DFT results

When ordered Mo0.75W0.25Pt2 (Immm, no. 71) is calculated with GGA-PBEsol, the density of states N(E) averaged over approximately EF ± 0.4 eV is 0.791 states/eV per atom and the mixing enthalpy with respect to P6/mmm MoPt2 and P6/mmm WPt2 is -0.896 meV atom⁻¹. When a (11-20) slab of SrMg2Rh (R3m, no. 160) (9.2 Å film) is calculated with HSE, the density of states N(E) averaged over approximately EF ± 0.2 eV is 0.466 states/eV per atom. When a (001) slab of Au5Ag2 (C2/c, no. 15) (11.2 Å film) is calculated with r²SCAN, the density of states N(E) averaged over approximately EF ± 0.2 eV is 0.270 states/eV per atom. When the (010) surface of In3Al2P5 (Cm) (6.1 Å film) is calculated with HSEsol, the IP is 5.92 eV. When the (010) surface of TiPtSi2 (Pmn21) (5.6 Å film) is calculated with GGA-PBEsol, the work function Φ is 4.26 eV. We ran DFT-LDA on a P atom occupying a C lattice site in V4SnC2Se (P-6m2, no. 187) (1 in 8) and found that its density of states N(E) averaged over approximately EF ± 0.4 eV is 0.762 states/eV per atom. When GaAlSe3 (Cc, no. 9) is calculated with r²SCAN (remark: doubtful), the electron effective mass is 0.32 m0. We ran optPBE-vdW on ordered InP0.25As0.25Sb0.5 (Amm2, no. 38) and found that its Debye temperature ΘD from the average sound velocity is 208.1 K.